Simulation summary

crystal & symmetry & functional & result \\
\hline
Tl$_2$Pd$_3$Se$_2$ & No. 166 & r²SCAN & worst-axis ρ$_{0λ}$ 25.0 ×10⁻¹⁶ Ω m² \\
Pt$_3$Ni$_4$Ti & No. 139 & r²SCAN & worst-axis ρ$_{0λ}$ 22.6 ×10⁻¹⁶ Ω m²; degree of spin polarization of the current 18 % \\
Al$_3$InSc$_{12}$ & No. 123 & r²SCAN & worst-axis ρ$_{0λ}$ 27.3 ×10⁻¹⁶ Ω m²; degree of spin polarization of the current 16 % \\
InRh$_2$Y$_4$Ge$_4$ & No. 12 & r²SCAN & worst-axis ρ$_{0λ}$ 36.0 ×10⁻¹⁶ Ω m² \\